{"formula": "Sn_3 cluster on clean Si-Co-Si-trilayer-terminated CoSi₂(111)", "case": "lowest heaped or upright form", "xc": "r²SCAN+rVV10", "d_min(Sn-Sn) in the cluster [Å]": 2.81, "shortest distance to a surface Co atom [Å]": 2.53, "total Bader charge of the cluster [e]": 0.63, "net spin magnetization of the cluster by Hirshfeld partitioning [μB]": 0.3, "adhesion energy of the cluster to the support, without cluster relaxation energy (positive = attractive) [eV]": 5.33}